Computed values

one Pd atom on free-standing pristine graphene, at 2% biaxial tension, where it lands
functional: r²SCAN+rVV10
net Bader charge of Pd: 0.21 e
μ_Pd (Hirshfeld): 0.00 μB
total spin magnetic moment: 0 μB
shortest palladium–carbon distance: 2.15 Å